Li₄InTcO₆ in C2, #5 by r2SCAN shifted to the HSE06 gap -> refractive index at long wavelengths 2.47, electronic permittivity 6.08, refractive index at 589 nm 1.85, birefringence at long wavelengths 0.542, birefringence at 589 nm 2.078, onset of direct absorption at 1 per μm 1.58 eV
CsFeCl₃·2H₂O in Pcca, #54 by r2SCAN+U shifted to the HSE06 gap -> refractive index at long wavelengths 1.66, electronic permittivity 2.76, refractive index at 589 nm 1.68, birefringence at long wavelengths 0.064, birefringence at 589 nm 0.068, Abbe number 46
euclase (BeAlSiO₄(OH)) by r2SCAN shifted to the HSE06 gap -> refractive index at long wavelengths 1.62, electronic permittivity 2.63, refractive index at 589 nm 1.63, birefringence at long wavelengths 0.022, birefringence at 589 nm 0.022, Abbe number 95; vs experiment: refractive index = 1.655 (euclase, single crystal, at 589 nm, single value), size of the birefringence = 0.019 (euclase, single crystal, at 589 nm)
MnGeS₄ in C2/m, #12 by r2SCAN+rVV10 shifted to the HSE06 gap -> refractive index at long wavelengths 3.32, electronic permittivity 11.0, refractive index at 589 nm 4.21, birefringence at long wavelengths 0.561, birefringence at 589 nm 1.370, onset of direct absorption at 1 per μm 1.61 eV
BaBiSe3 in C2/m by r2SCAN+rVV10 shifted to the HSE06 gap -> refractive index at long wavelengths 3.20, electronic permittivity 10.3, refractive index at 589 nm 3.40, birefringence at long wavelengths 0.627, birefringence at 589 nm 0.357, onset of direct absorption at 1 per μm 1.46 eV
SrCu₂S₂ in I4₁/amd, #141 by r2SCAN shifted to the HSE06 gap -> refractive index at long wavelengths 2.30, electronic permittivity 5.28, refractive index at 589 nm 2.44, birefringence at long wavelengths 0.006, birefringence at 589 nm 0.008, Abbe number 11
CrPaO₅ in C2, #5 by r2SCAN shifted to the HSE06 gap -> refractive index at long wavelengths 2.61, electronic permittivity 6.82, refractive index at 589 nm 2.96, birefringence at long wavelengths 0.501, birefringence at 589 nm 0.762, onset of direct absorption at 1 per μm 2.25 eV
BiTeBr in P3m1, #156 by r2SCAN+rVV10 shifted to the HSE06 gap -> refractive index at long wavelengths 3.14, electronic permittivity 9.83, refractive index at 589 nm 3.83, birefringence at long wavelengths 0.271, birefringence at 589 nm 0.556, onset of direct absorption at 1 per μm 1.94 eV
CsCdVCl₆ in C2, #5 by r2SCAN+U+rVV10 shifted to the HSE06 gap -> refractive index at long wavelengths 1.70, electronic permittivity 2.87, refractive index at 589 nm 1.73, birefringence at long wavelengths 0.019, birefringence at 589 nm 0.023, Abbe number 29
LaNbO₃(TeO₃) in P1̄, #2 by r2SCAN shifted to the HSE06 gap -> refractive index at long wavelengths 2.09, electronic permittivity 4.36, refractive index at 589 nm 2.14, birefringence at long wavelengths 0.068, birefringence at 589 nm 0.077, Abbe number 30
BaCoRuO₆ in P312, #149 by r2SCAN+U shifted to the HSE06 gap -> refractive index at long wavelengths 2.96, electronic permittivity 8.74, refractive index at 589 nm 2.77, birefringence at long wavelengths 0.618, birefringence at 589 nm 0.320, onset of direct absorption at 1 per μm 1.50 eV
MoO₃ in Pc, #7 by r2SCAN shifted to the HSE06 gap -> refractive index at long wavelengths 2.34, electronic permittivity 5.49, refractive index at 589 nm 2.46, birefringence at long wavelengths 0.308, birefringence at 589 nm 0.356, Abbe number 16; vs experiment: MoO3 (Pnma): refractive index = 2.3, electronic permittivity = 5.7
rutile-type CaCl₂ by r2SCAN+rVV10 shifted to the HSE06 gap -> refractive index at long wavelengths 1.65, electronic permittivity 2.71, refractive index at 589 nm 1.67, birefringence at long wavelengths 0.024, birefringence at 589 nm 0.025, Abbe number 49; vs experiment: CaCl2 (phase not stated): refractive index = 1.52 (orthorhombic)
Cs₂Ca(TeO₃)₂ in R3̄m, #166 by r2SCAN shifted to the HSE06 gap -> refractive index at long wavelengths 1.82, electronic permittivity 3.31, refractive index at 589 nm 1.86, birefringence at long wavelengths 0.125, birefringence at 589 nm 0.141, Abbe number 30
CaAgBiSe3 in P21/m by r2SCAN shifted to the HSE06 gap+SOC -> refractive index at long wavelengths 3.32, electronic permittivity 11.0, refractive index at 589 nm 4.09, birefringence at long wavelengths 0.240, birefringence at 589 nm 0.477, onset of direct absorption at 1 per μm 1.34 eV
C₂₄H₁₈N₄ in P1̄, #2 by r2SCAN+rVV10 shifted to the HSE06 gap -> refractive index at long wavelengths 1.87, electronic permittivity 3.52, refractive index at 589 nm 1.96, birefringence at long wavelengths 0.328, birefringence at 589 nm 0.433, Abbe number 13
Ag₂SiAs₂ in I4̄2d, #122 by r2SCAN shifted to the HSE06 gap -> refractive index at long wavelengths 3.66, electronic permittivity 13.4, refractive index at 589 nm 4.63, birefringence at long wavelengths 0.050, birefringence at 589 nm 0.102, onset of direct absorption at 1 per μm 1.16 eV
NaPO₃ in P1̄, #2 by r2SCAN shifted to the HSE06 gap -> refractive index at long wavelengths 1.53, electronic permittivity 2.33, refractive index at 589 nm 1.54, birefringence at long wavelengths 0.034, birefringence at 589 nm 0.035, Abbe number 83; vs experiment: NaPO3 (amorphous): refractive index = 1.482 (at 589 nm, Graham's salt glass)
Sr₃Te₂Se in Immm, #71 by r2SCAN+rVV10 shifted to the HSE06 gap -> refractive index at long wavelengths 2.28, electronic permittivity 5.22, refractive index at 589 nm 2.43, birefringence at long wavelengths 0.004, birefringence at 589 nm 0.005, onset of direct absorption at 1 per μm 3.21 eV
K₂EuF₆ in Immm, #71 by r2SCAN shifted to the HSE06 gap -> refractive index at long wavelengths 1.84, electronic permittivity 3.40, refractive index at 589 nm 1.81, birefringence at long wavelengths 0.121, birefringence at 589 nm 1.836, onset of direct absorption at 1 per μm 1.12 eV
EuFeP₂O₇ in P1̄, #2 by r2SCAN+U shifted to the HSE06 gap -> refractive index at long wavelengths 1.78, electronic permittivity 3.16, refractive index at 589 nm 1.98, birefringence at long wavelengths 0.096, birefringence at 589 nm 0.396, onset of direct absorption at 1 per μm 2.27 eV
CuMg₂WO₆ in P1, #1 by r2SCAN shifted to the HSE06 gap -> refractive index at long wavelengths 2.01, electronic permittivity 4.05, refractive index at 589 nm 2.08, birefringence at long wavelengths 0.207, birefringence at 589 nm 0.248, Abbe number 18
CaFeTeO₆ in P3̄1c, #163 by r2SCAN+U shifted to the HSE06 gap -> refractive index at long wavelengths 2.18, electronic permittivity 4.75, refractive index at 589 nm 2.01, birefringence at long wavelengths 0.443, birefringence at 589 nm 1.816, onset of direct absorption at 1 per μm 1.75 eV
CsEuI₂Cl in P4/mbm, #127 by r2SCAN+rVV10 shifted to the HSE06 gap -> refractive index at long wavelengths 1.73, electronic permittivity 2.99, refractive index at 589 nm 1.77, birefringence at long wavelengths 0.035, birefringence at 589 nm 0.039, Abbe number 24